Simulation summary

compound & space group & case & functional & remark & ⁶⁹Ga A-tensor eigenvalue of least magnitude [MHz] & ⁶⁹Ga principal hyperfine coupling constant (second largest in magnitude) [MHz] & ⁶⁹Ga principal hyperfine coupling constant (largest in magnitude) [MHz] \\
\hline
beta-Ga2O3 & C2/m & In on Ga's site next to a vacancy of O, charge +1, spin 1/2, on the Ga site with 4 O at a mean 1.84 Å and the O site with 3 Ga at a mean 1.91 Å, about Cs symmetry, nucleus: Ga with 4 O at 1.82 to 1.92 Å, 5.6 Å from the atom with the most spin & DFT-HSE06 & this charge is never the stable one; the isotropic part lacks core polarization & 26.2 & 26.5 & 29.0 \\
wurtzite GaN & P63mc & Mn on Ga's site next to interstitial Be, charge +2, spin 2, about Cs symmetry, nucleus: Ga with 4 N at 1.94 to 1.98 Å, 3.22 Å from the atom with the most spin & DFT-HSE06 & the isotropic part lacks core polarization & 16.6 & 16.6 & 19.1 \\